DFT results

[DFT-r2SCAN] monoclinic SrPb2Br5Cl in Cm: m_e* = 0.81 m0
[v2-sregTM] tetragonal Y3Sc2Al2N7 in I4/mmm: m_e* = 0.20 m0
[DFT-HSE06] monoclinic SiGe9 in Cm (remark: doubtful): m_e* = 0.13 m0
[DFT-r2SCAN] Cs4SSe in R-3m: m_e* = 0.35 m0